Computed values

With DFT-HSE06, we obtain for a Gd-on-Hf substitution (Gd_Hf) in 1T-HfS2 in P-3m1, #164 a distance from the Gd atom to its nearest neighbour, S (charge -1) of 2.69 Å and a displacement of the Gd atom from the lattice site (charge -1) of 0.01 Å.